First-principles data

We ran WC on cesium silver fluoride (CsAgF5) [C2/m] and found that its density of electronic states g(E) within roughly 0.2 eV on either side of the Fermi level is 0.073 states/eV per atom.
When the Mg-Zr-Rh compound MgZr2Rh [P4mm] (+0.5% uniaxial strain parallel to [110]) is calculated with HSE06, the density of electronic states g(E) within roughly 0.2 eV on either side of the Fermi level is 0.378 states/eV per atom, the mean Fermi speed is 4.918 10⁵ m/s, the energy relative to the unstrained structure is 0.242 meV atom⁻¹ and the longitudinal stress in uniaxial tension (+) or compression (−) is 0.675 GPa.
When tantalum vanadium carbide (Ta2VC) [P63/mmc] is calculated with rev-vdW-DF2, the density of electronic states g(E) within roughly 0.2 eV on either side of the Fermi level is 1.063 states/eV per atom.
We ran OFR2 on Hf4AuSnN2 [P-6m2] and found that its density of electronic states g(E) within roughly 0.2 eV on either side of the Fermi level is 0.362 states/eV per atom.
When barium lanthanum nickel arsenide (BaLaNi2As2) [P-3m1] is calculated with LDA, the density of electronic states g(E) within roughly 0.2 eV on either side of the Fermi level is 0.473 states/eV per atom.
We ran PBEsol on the La-Ta-Nb-Ru compound La2TaNb3Ru4 [C222] and found that its density of electronic states g(E) within roughly 0.2 eV on either side of the Fermi level is 0.786 states/eV per atom, its Voigt–Reuss–Hill shear modulus is 36.94 GPa, its E_VRH is 102.3 GPa, its νH is 0.385, its aggregate compressional wave velocity VP is 4.598 km s⁻¹ and its polycrystalline transverse sound velocity is 1.989 km s⁻¹.
We ran TM on TaGa2Al3 [P-4m2] and found that its density of electronic states g(E) within roughly 0.2 eV on either side of the Fermi level is 0.450 states/eV per atom.
We ran r²SCAN on the Ti-Co-Al compound Ti2CoAl3 [R-3m] (at the lattice parameters of Ti2AgAl3) and found that its density of electronic states g(E) within roughly 0.2 eV on either side of the Fermi level is 0.956 states/eV per atom.
When Hf2 Se3 Ta1 Te3 [P3m1] (biaxial ε∥ = -1.5%, (0001) plane) is calculated with LDA, the density of electronic states g(E) within roughly 0.2 eV on either side of the Fermi level is 0.444 states/eV per atom.
When PdSnTe4 [C2/m] is calculated with vdW-DF2, the density of electronic states g(E) within roughly 0.2 eV on either side of the Fermi level is 0.432 states/eV per atom.
We ran vdW-DF3-opt1 on NbCuZn [P-6m2] and found that its density of electronic states g(E) within roughly 0.2 eV on either side of the Fermi level is 0.625 states/eV per atom and its mean Fermi speed is 3.391 10⁵ m/s.
We ran HISS on TaPd2Zn [P4/mmm] and found that its density of electronic states g(E) within roughly 0.2 eV on either side of the Fermi level is 0.366 states/eV per atom.
We ran optB88-vdW on TiWCAs [P-6m2] and found that its density of electronic states g(E) within roughly 0.2 eV on either side of the Fermi level is 0.428 states/eV per atom.
When the V-Pd compound V2Pd [P4/nmm] (at a pressure of 2 GPa) is calculated with HSE12s, the density of electronic states g(E) within roughly 0.2 eV on either side of the Fermi level is 0.655 states/eV per atom.
We ran r²SCAN+SOC on the Y-In compound Y2In [P63/mmc] (+2.4% uniaxial strain parallel to [1-100]) and found that its density of electronic states g(E) within roughly 0.2 eV on either side of the Fermi level is 1.246 states/eV per atom, its energy relative to the unstrained structure is 2.086 meV atom⁻¹ and its longitudinal stress in uniaxial tension (+) or compression (−) is 0.948 GPa.
When cobalt aluminum silicide (Co2AlSi2) [P-3m1] (biaxial ε∥ = +1%, (0001) plane) is calculated with LDA, the density of electronic states g(E) within roughly 0.2 eV on either side of the Fermi level is 0.296 states/eV per atom, the energy relative to the unstrained structure is 2.801 meV atom⁻¹ and the mean in-plane stress (negative in compression) is 3.812 GPa.